First-principles data

Calculations on a Zn atom (bonded to 5 O; 3.20 Å from the defect) at interstitial H (charge -1; as H on metal; nearest metals Zn at 1.7 Å, Ga at 1.9 Å, Ga at 2.8 Å, In at 2.8 Å and Zn at 2.9 Å) in In-Ga-Zn oxide (amorphous, 1:3:6 metal atomic ratio) with LAK on r2SCAN geometries (remark: such values missed their lab check; a learned potential made the glass; usually not the lowest form at this charge) yield a ⁶⁷Zn quadrupole coupling constant (C_Q) of -11.8 MHz. Calculations on a Zn atom (bonded to 4 O at 1.90 to 2.08 Å) in amorphous gallium-zinc oxide (1:2 Ga:Zn) (defect-free, melt-quenched sample 6) with r2SCAN with semicore states (remark: such values missed their lab check; a learned potential made the glass) yield a ⁶⁷Zn quadrupole coupling constant (C_Q) of 23.8 MHz. With HSE06 on r2SCAN geometries, we obtain for a Zn atom (bonded to 4 O; to 5 O without the defect; 3.92 Å from the defect) at an O vacancy (charge 0; the missing O was bonded to 2 Ga and 1 Zn; nearest metals Ga at 1.5 Å, Ga at 1.5 Å, Zn at 2.1 Å, Zn at 3.0 Å and Zn at 3.4 Å) in amorphous gallium-zinc oxide (1:5 Ga:Zn) (remark: such values missed their lab check; a learned potential made the glass) a ⁶⁷Zn quadrupole coupling constant (C_Q) of -35.2 MHz. With r²SCAN, we obtain for a Zn atom (bonded to 4 O; 3.83 Å from the defect) at interstitial H (charge -1; as a hydroxyl; nearest metals Ga at 2.4 Å, Ga at 2.6 Å, Zn at 2.7 Å, Ga at 2.8 Å and Ga at 2.8 Å) in amorphous gallium-zinc oxide (1:1 Ga:Zn) (remark: such values missed their lab check; a learned potential made the glass; metals trap two of the electrons; the sign means little, as η is near 1) a ⁶⁷Zn quadrupole coupling constant (C_Q) of -8.3 MHz and a quadrupole asymmetry parameter η of 0.99. Calculations on a Zn atom (bonded to 4 O; 2.79 Å from the defect) at interstitial H (charge +1; as a hydroxyl; nearest metals Zn at 2.2 Å, Zn at 2.5 Å, In at 2.7 Å, In at 2.8 Å and Zn at 2.8 Å) in amorphous indium-zinc oxide (1:3 In:Zn) with HSE06 on r2SCAN geometries (remark: such values missed their lab check; a learned potential made the glass) yield a ⁶⁷Zn quadrupole coupling constant (C_Q) of -16.8 MHz. With HSE06 on r2SCAN geometries, we obtain for a Zn atom (bonded to 4 O; 3.64 Å from the defect) at an O vacancy holding one H (charge -1; as H on metal; the missing O was bonded to 3 In; nearest metals In at 1.8 Å, In at 2.0 Å, In at 3.0 Å, In at 3.5 Å and Zn at 3.5 Å) in amorphous In-Zn oxide (In:Zn = 2:1) (remark: such values missed their lab check; a learned potential made the glass; it may ionize in a larger cell; metals trap two of the electrons, and in HSE06 such forms are almost never as stable as charge +1; includes a lasting rearrangement of the glass) a ⁶⁷Zn quadrupole coupling constant (C_Q) of 21.0 MHz. Calculations on a Zn atom (bonded to 4 O at 1.95 to 2.03 Å) in amorphous indium-zinc oxide (1:5 In:Zn) (defect-free, melt-quenched sample 5) with LAK on r2SCAN geometries (remark: such values missed their lab check; a learned potential made the glass) yield a ⁶⁷Zn quadrupole coupling constant (C_Q) of 19.1 MHz. With LAK on r2SCAN geometries, we obtain for a Zn atom (bonded to 4 O; 3.94 Å from the defect) at an O vacancy with one H 2.4 Å away (charge -1; as H on metal; the missing O was bonded to 2 In and 2 Zn; the metals nearest to the vacant site are In at 1.8 Å, Zn at 2.2 Å, In at 2.4 Å, Zn at 2.4 Å and Zn at 3.5 Å) in amorphous indium-zinc oxide (1:2 In:Zn) (remark: such values missed their lab check; a learned potential made the glass; it may ionize in a larger cell; metals trap two of the electrons, and in HSE06 such forms are almost never as stable as charge +1) a ⁶⁷Zn quadrupole coupling constant (C_Q) of -11.6 MHz. With LAK on r2SCAN geometries, we obtain for a Zn atom (bonded to 4 O; 3.48 Å from the defect) at an O vacancy holding one H (charge -1; as H on metal; the missing O was bonded to 3 Ga; nearest metals Ga at 1.2 Å, Ga at 1.8 Å, Ga at 2.8 Å, Ga at 2.9 Å and Zn at 3.5 Å) in amorphous gallium-zinc oxide (2:1 Ga:Zn) (remark: such values missed their lab check; a learned potential made the glass; metals trap two of the electrons) a ⁶⁷Zn quadrupole coupling constant (C_Q) of 24.3 MHz. With LAK on r2SCAN geometries, we obtain for a Zn atom (bonded to 4 O; 3.90 Å from the defect) at interstitial H (charge -1; as a hydroxyl; nearest metals Zn at 2.3 Å, Zn at 2.3 Å, Zn at 2.5 Å, Zn at 2.6 Å and Zn at 2.8 Å) in In-Ga-Zn oxide (amorphous, 2:1:3 metal atomic ratio) (remark: such values missed their lab check; a learned potential made the glass; metals trap two of the electrons, and in HSE06 such forms are almost never as stable as charge +1; includes a lasting rearrangement of the glass) a ⁶⁷Zn quadrupole coupling constant (C_Q) of 20.9 MHz. With HSE06 on r2SCAN geometries, we obtain for a Zn atom (neighbours O at 1.83, 1.90 and 1.92 Å; nearest metal Zn at 2.84 Å; 2.75 Å from the defect) at an O vacancy (charge +2; the missing O was bonded to 2 In and 2 Zn; nearest metals Zn at 1.8 Å, In at 2.3 Å, In at 2.3 Å, Zn at 2.8 Å and Ga at 3.3 Å) in In-Ga-Zn oxide (amorphous, 1:1:2 metal atomic ratio) (remark: such values missed their lab check; a learned potential made the glass) a ⁶⁷Zn quadrupole coupling constant (C_Q) of 56.9 MHz and a quadrupole asymmetry parameter η of 0.47. Calculations on a Zn atom (bonded to 4 O; to 5 O without the defect; 1.99 Å from the defect) at an O vacancy with two H 2.2 and 4.7 Å away (charge +2; as one H on metal and a hydroxyl; the missing O was bonded to 2 In, 1 Ga and 1 Zn; the metals nearest to the vacant site are Zn at 2.0 Å, Ga at 2.1 Å, In at 2.5 Å, In at 2.9 Å and Ga at 3.2 Å) in amorphous In-Ga-Zn oxide (In:Ga:Zn = 1:2:1) with r²SCAN (remark: such values missed their lab check; a learned potential made the glass) yield a ⁶⁷Zn quadrupole coupling constant (C_Q) of -14.3 MHz and a quadrupole asymmetry parameter η of 0.69.